Computed values

When antipolar orthorhombic Pbca ZrO2 with cation fractions of 3.12% germanium and 3.12% titanium (stress-free, one quasi-random Zr30GeTiO64 cell) is calculated with r2SCAN+rVV10, the Bader charge of Ge (average) is 2.49 e, the Bader charge of Zr (average) is 2.69 e, the Bader charge of Ti (average) is 2.35 e and the Bader charge of O (average) is -1.34 e.